Computed values

r2SCAN+rVV10 predicts that an O atom (in C5H5O3Ru; bonded to O and C; one of 2 alike) of the adsorbed product of the step O-Ru(C5H5)* + O3 → O-Ru(C5H5O3)* (earlier: RuCp2 binds at O-H and loses Cp as CpH) on (101) surface of α-cristobalite SiO2 with a single-silanol density of 4.9 nm⁻² (coverage 0.61 per nm²) (remark: the product may have lower forms) has an O-O bond distance of 1.44 Å, a bond distance R(O–C) of 1.44 Å and a vertical position with respect to the top non-H surface atom prior to adsorption of 2.2 Å. r2SCAN+rVV10 predicts that an O atom (bonded to O and Ga of the surface; accepting an H bond from O) of reacted atomic O (turned into HO2 (with OH from the slab, on Ga)) on (010)-oriented β-Ga2O3 with a hydroxylated surface (terminal OH: 5.8 × 10¹⁴ cm⁻², bridging OH: 5.8 × 10¹⁴ cm⁻²) (coverage 0.73 per nm²) (remark: other products may be lower) has an O–O bond distance to the substrate surface of 1.46 Å, a distance from adsorbate O to the bonded surface Ga atom of 1.88 Å, a d(H···A) of the H-bond accepted from O of 1.98 Å and a vertical position with respect to the top non-H surface atom prior to adsorption of -0.3 Å.